DFT results

With ωB97X-D3(BJ), we obtain for the oxidative addition reaction Ni(CO)3 + H2 → NiH2(CO)3 in the gas phase a Hirshfeld stockholder charge of the first reactant's nickel atom of -0.04 e, a H-H bond length (reacting bond, second reactant) of 0.76 Å and a Mayer bond order of the reacting H–H bond in the second reactant of 1.00. With rev-vdW-DF2, we obtain for Al/Sc-terminated Al3Sc(111) with adsorbed AlBrCl2 a shortest Al(adsorbate)–Al(surface) bond length of 2.62 Å, a shortest Al–Sc bond length between adsorbate and surface of 3.11 Å, a shortest Br–Sc bond length between adsorbate and surface of 2.90 Å, a shortest Br–Al bond length between adsorbate and surface of 3.00 Å, a shortest Cl–Sc bond length between adsorbate and surface of 2.65 Å and a length of the Al–Br bond in the adsorbed state of 2.56 Å. Calculations on Rh(CH2CHCH2)3* → Rh(CH2CHCH2)2* + CH2CHCH2* on Rh(111) precovered with 5.1 O atoms/nm² (in-plane cell area 1.57 nm²) with optB88-vdW//rev-vdW-DF2 (remark: the same calculation in rev-vdW-DF2 missed its lab check on clean surfaces' barriers; the clean surface was searched harder than the layer; only an estimate, as no saddle converged; the clean surface's value is doubtful) yield a change in apparent activation energy relative to the clean surface, both measured from the gas phase of -0.03 eV. Calculations on the gas-phase reaction Hf(CH3O)(MeCp)2(CH3) + SiH3NHSiH3 → Hf(N(SiH3)2)(CH3O)(MeCp)2 + CH4 (second reactant: a molecular model of an imide bridge; surface modeled: silicon nitride) with ωB97M-V//ωB97X-D3(BJ) (remark: not checked against measurements) yield a heat of reaction ΔH at 298 K of -127.9 kJ/mol, a Gibbs free energy of reaction at 100 °C and 1 bar of -101.3 kJ/mol, a Gibbs free energy of reaction at 200 °C and 1 bar of -94.5 kJ/mol, a Gibbs free energy of reaction at 300 °C and 1 bar of -87.6 kJ/mol and a Gibbs free energy of reaction at 400 °C and 1 bar of -80.7 kJ/mol. With r²SCAN, we obtain for an O atom (bonded to 1 In and 2 Ga; 2.69 Å from the defect) at an O vacancy holding two H (charge 0; as two H on metals; the missing O was bonded to 2 In, 1 Ga and 1 Zn; nearest metals Ga at 1.7 Å, Zn at 2.1 Å, In at 2.5 Å, In at 2.8 Å and Ga at 2.9 Å) in a-InGaZnO4 at a low density of 5.53 g/cm³ (remark: such values missed their lab check; a learned potential made the glass) an electric quadrupole coupling constant C_Q of the O-17 nucleus of 6.18 MHz and an EFG asymmetry parameter η of 0.51. With r²SCAN-D4//ωB97X-D3(BJ), we obtain for dissociative electron attachment to gas-phase BiOCl yielding BiO⁻ + Cl (remark: not checked against measurements) a 0 K thermochemical threshold energy of 1.59 eV. With r²SCAN, we obtain for Ir_Hf in monoclinic hafnium(IV) oxide (overall spin moment 3 μB when the defect charge is +2, 2 μB when it is +1, metastable arrangement when it is +1) (remark: the spin is unsure; such values missed their lab check) a reorganisation energy λ for q = +2, starting at the q = +1 equilibrium geometry of 0.63 eV, a HR factor, q = +2, starting at the q = +1 geometry of 16, an energy of the effective phonon mode at charge +2, 1D configuration coordinate for the +2/+1 transition of 27 meV, a reorganisation energy λ for q = +1, starting at the q = +2 equilibrium geometry of 0.73 eV, a HR factor, q = +1, starting at the q = +2 geometry of 19 and an energy of the effective phonon mode at charge +1, 1D configuration coordinate for the +2/+1 transition of 29 meV. With r²SCAN, we obtain for interstitial H paired with interstitial N in copper (space group No. 225) (supercell of 108 sites, d(H–N) = 5.07 Å, no host neighbors in common, CN(H–Cu) = 6, CN(N–Cu) = 6) (remark: not checked against measurements) an Eb (positive if bound) of -0.004 eV. Calculations on dicobalt hexacarbonyl tert-butylacetylene adsorbed on bare bixbyite In2O3(111) (coverage 0.56 per nm², intact) with HSE06-D3//r²SCAN+rVV10 (remark: not checked against measurements; at best metastable, as a reacted form is lower in r2SCAN+rVV10; a bond of the surface opens) yield an E_ads (negative for stable adsorption) of -1.92 eV. Calculations on an O atom (bonded to 1 In, 1 Ga and 2 Zn at 1.87 to 2.24 Å) (the higher in coupling of 2 such) in amorphous 1:3:6 indium-gallium-zinc oxide (defect-free, melt-quenched sample 3) with r²SCAN (remark: such values missed their lab check; a learned potential made the glass) yield an electric quadrupole coupling constant C_Q of the O-17 nucleus of 2.81 MHz and an EFG asymmetry parameter η of 0.50. Calculations on the aqueous equilibrium [Cu(NH3)3(H2O)]⁺ + NH3 ⇌ [Cu(NH3)4]⁺ + H2O with ωB97M-V/SMD//B3LYP-D4 with 12 explicit outer waters (remark: this method missed its lab check; the method's mean absolute error on like measurements is 1.8 log units) yield a log K for binding at 25 °C of -0.5 and a standard free energy of reaction (ΔG°_r, 25 °C) of 2.7 kJ/mol. With RPBE on rescaled rev-vdW-DF2 geometries, we obtain for outward diffusion of O at the Al-terminated γ-TiAl(110) surface (indices of the four-atom cell, 1.5 O atoms/nm², from its most stable site 2.15 to 5 Å deep to that up to 2.15 Å deep) (remark: not checked against measurements) an overall activation energy (no ZPE) of 1.15 eV.